DFT results

crystal; system; functional; remark; share of the assigned vibration in the band [%]
α-cristobalite SiO2(101) with 4.9 NH2 per nm²; band of the rock of NH2 bonded to Hf and Si (2 modes per cell) at the reacting site after the step N-H* + Hf(NEtMe)4 → N-Hf(NEtMe)3* + HNEtMe, 1.6 nm² cell; r2SCAN+rVV10; "one of several forms of this termination; the product may have lower forms; less sure, as it couples to atoms that were held"; 34